The reaction O-AlMeCl* + H2O + H2O → O-AlCl(OH)* + CH4 + H2O (co-reactant's ligand exchange; following O-H* + AlMe2Cl → O-AlMeCl* + CH4; the grafted Al is bonded to one O and one OH of the surface) on hydroxylated α-cristobalite SiO2(101) with 4.9 single silanols per nm² (cell cross-section 1.63 nm² parallel to the surface) was studied in transition-state theory on ωB97M-V//r2SCAN+rVV10 with a CCSD(T) cluster correction (remark: r2SCAN+rVV10 missed its lab check on barriers), where its log10 of the rate constant of crossing the barrier in s⁻¹ (from the adsorbed state, 100 °C) equals -3.3, its log10 of the rate constant of crossing the barrier in s⁻¹ (from the adsorbed state, 200 °C) equals -0.1, its log10 of the rate constant of crossing the barrier in s⁻¹ (from the adsorbed state, 300 °C) equals 2.0 and its log10 of the rate constant of crossing the barrier in s⁻¹ (from the adsorbed state, 400 °C) equals 3.5.

The reaction SiH3Cl(g) → SiH2Cl* + H* (dissociative adsorption; SiH2Cl goes to the Si rest atom and H to the Si adatom) at an adatom and the nearest rest atom (bare Si and bare Si) on clean Si(111)-2×2 with adatoms (1.54 nm² cell) was studied in transition-state theory on HSE06-D3(BJ)//r2SCAN+rVV10 (remark: r2SCAN+rVV10 missed its lab check on barriers), where its log10 of the rate constant of crossing the barrier in s⁻¹ (from the adsorbed state, 800 °C) equals 8.9 and its log10 of the rate constant of crossing the barrier in s⁻¹ (from the adsorbed state, 1000 °C) equals 9.2.

Within transition-state theory on RPBE//r2SCAN+rVV10, the reaction BCl2* → BCl* + Cl* (decomposition of an adsorbed fragment; the group's Cl moves to a surface Si atom that is two bonds from its site, and its B atom bonds to a surface Ge atom that is two bonds from its site) at the two atoms of one dimer (Si-BCl2 and Si-Cl) on otherwise clean Si0.5Ge0.5(001)-2×1, strained to the lattice of Si (−2.0%) (2.36 nm² cell) (remark: r2SCAN+rVV10 missed its lab check on barriers; a state with two lone dangling bonds may have a lower, spin-polarized form; one random arrangement of the alloy) is found to have a log10 of the rate constant of crossing the barrier in s⁻¹ (from the start of the path, 400 °C) of 7.1, a log10 of the rate constant of crossing the barrier in s⁻¹ (from the start of the path, 600 °C) of 8.4, a log10 of the rate constant of crossing the barrier in s⁻¹ (from the start of the path, 800 °C) of 9.2 and a log10 of the rate constant of crossing the barrier in s⁻¹ (from the start of the path, 1000 °C) of 9.8.